Hg₃Mg₃Se₂S₄ (space group Cm); DFT-r2SCAN; lowest zone-center optical phonon frequency (negative if imaginary) 24.12 1/cm
W5Al (space group P4/mmm); EV93; density of states N(E) averaged over approximately E_F ± 0.2 eV 0.957 states/eV per atom
PbMnSeTe (space group P4mm); r²SCAN+rVV10 (remark: not the ground state); bulk modulus K 45 GPa
GeSi₆C (space group P4̄2m), lattice fixed to that of SnSi₆C; MS2; density of states N(E) averaged over approximately E_F ± 0.2 eV 0.026 states/eV per atom
indium selenoiodide (space group C2/m); rVV10; highest Γ-point phonon frequency of the simulation cell 205.1 1/cm
LaYSc2Au4Al4 (space group C2/m); DFT-PBEsol (remark: without LO-TO splitting); maximum zone-center phonon frequency (no LO-TO splitting) 335 1/cm
Zr₂Hf₄Mg₃N₃ (space group P1̄); DFT-r2SCAN; density of states N(E) averaged over approximately E_F ± 0.4 eV 0.510 states/eV per atom; highest Γ-point phonon frequency of the simulation cell 520.4 1/cm
Ag₃Pt (space group Pm3̄m), under uniaxial strain of -1% in the [001] direction; DFT-PBEsol; lowest zone-center optical phonon frequency (negative if imaginary) 115.9 1/cm
MoNbSi₄ (space group P4/mmm); DFT-r2SCAN; ρ_ph(300 K) in the ab plane 14.08 μΩ·cm; e-ph resistivity at 300 K (I ∥ c) 43.77 μΩ·cm; electron-phonon coupling strength λ 0.215; electronic mean free path at T = 300 K 12.70 nm
Ba₉TeSe₂ (space group C2/m); DFT-r2SCAN; calculated band gap E_g 0.00 eV
ordered K₀.₇₅Rb₀.₂₅I (space group Cmmm); SCAN+rVV10; calculated E_g^dir 4.398 eV
InRh₂Fe (space group P4/mmm); DFT-HSE06; calculated band gap E_g 0.00 eV
Ag₂LaSrSb₂ (space group P3̄m1); DFT-r2SCAN; lowest zone-center optical phonon frequency (negative if imaginary) 57.87 1/cm
CuFrS (space group Cmcm); DFT-r2SCAN; static ε_r 7.4
HgIn2Se4 (space group P-42m); DFT-HSE06; lowest zone-center optical phonon frequency (negative if imaginary) 40.49 1/cm
NbTiC₂ (space group R3̄m); MS2; density of states N(E) averaged over approximately E_F ± 0.2 eV 0.306 states/eV per atom; average Fermi velocity 6.448 10⁵ m/s